DFT results

compound, space group, system, functional, result
FeSi2, P4/mmm, "Bi substituting for Si, 1 in 16", OFR2, density of electronic states g(E) within roughly 0.4 eV on either side of the Fermi level 0.337 states/eV per atom; spin polarization near the Fermi level 34.99 %; net μ_spin per cell 2.683 Bohr magnetons; maximum site-projected spin moment 0.748 Bohr magnetons
Sc6Ge2PS3, C2/m, "neutral sulfur on the germanium site, 36-atom cell", optPBE-vdW, density of electronic states g(E) within roughly 0.4 eV on either side of the Fermi level 0.319 states/eV per atom
Nb3Ru4Ga, R-3m, -, r2SCAN meta-GGA, density of electronic states g(E) within roughly 0.4 eV on either side of the Fermi level 0.858 states/eV per atom
tetragonal Cu3AsS4, -, "tin substitutional on sulfur, 1 in 16", optPBE-vdW, density of electronic states g(E) within roughly 0.4 eV on either side of the Fermi level 0.299 states/eV per atom